amorphous In-Ga-Zn-O (In:Ga:Zn = 1:4:1), Ga atom (bonded to 4 O at 1.83 to 1.87 Å) (the 2nd highest in coupling of 4 such), melt-quench model no. 1, without defects by LAK on r2SCAN geometries (remark: such values missed their lab check; a learned potential made the glass) → ⁷¹Ga quadrupolar coupling constant C_Q 8.4 MHz